First-principles data

With r²SCAN+rVV10, we obtain for In3Ba12O4 (Im-3) a net magnetic moment μ of 0.00 μB/atom.
With r²SCAN, we obtain for Ir4Co (R-3m) a net magnetic moment μ of 0.43 μB/atom.